DFT results

We ran r2SCAN meta-GGA on FeHg3Se9Zn5 (P31m) (middle dopant–dopant configuration) (remark: doubtful: the moment doesn't fit the electron count, so bands are partly filled on this k-mesh) and found that its calculated widest gap near the Fermi level is 0.282 eV and its calculated gap between filled and empty levels is 0.000 eV.
When a Fe_Pt center in BaInPtZn (R3m) (1 out of 8) is calculated with r2SCAN meta-GGA, the lattice constant a is 4.511 Å, the lattice constant c is 18.17 Å, the mean distance from the doped site to its 6 nearest neighbours is 2.678 Å and the change in volume per atom is 0.213 %.
We ran DFT-LDA on a S_O center (site 2 of 3) in Hf2O7Sr3 (Ccce) (1 out of 14) and found that its calculated widest gap near the Fermi level is 3.746 eV and its calculated gap between filled and empty levels is 3.746 eV.
When Cu12W2Zn (C2/m) is calculated with r2SCAN meta-GGA, the density of states within about 0.4 eV of the Fermi level is 0.406 states/eV per atom and the energy of mixing from WCu4 and ZnCu4 in the R-3m structure is 6.084 meV/atom.
We ran DFT-LDA on MoNi3(10-10) surface (P6_3/mmc) (4.3 Å thin film) and found that its density of states within about 0.2 eV of the Fermi level is 0.770 states/eV per atom.
When a S_Se center (next to 6 Ge) in Ge5Se2Sn2Te5 (Cm) (1 out of 6) is calculated with WC (remark: doubtful: it includes the strain energy of another functional's geometry), the substitution energy is 0.04 eV.
When Al substituting for Cr in 2H-CrS2 (P63/mmc) (1 in 8) is calculated with PBEsol+DMFT, the largest lasting moment of a d shell in the paramagnet is 1.089 μB and the largest instantaneous moment of a d shell is 2.170 μB.
We ran r2SCAN meta-GGA on As2LaMgNi2 (C2/m) and found that its density of states within about 0.4 eV of the Fermi level is 0.448 states/eV per atom.